Computed values

We ran ωB97X-D3(BJ) on gaseous SnMe(NH2)2⁺ (singlet, cation of: diamido(methyl)tin) and found that its internuclear separation R(Sn–C) is 2.092 Å, its centre-to-ligand Sn–N distance is 1.931 Å, its C–Sn–N interatomic angle is 124 ° and its θ(N–Sn–N) is 112 °.
We ran ωB97X-D3(BJ) on gaseous SnMeCl2⁺ (singlet, cation of: dichloro(methyl)tin) and found that its internuclear separation R(Sn–C) is 2.096 Å, its centre-to-ligand Sn–Cl distance is 2.231 Å, its C–Sn–Cl interatomic angle is 124 ° and its θ(Cl–Sn–Cl) is 112 °.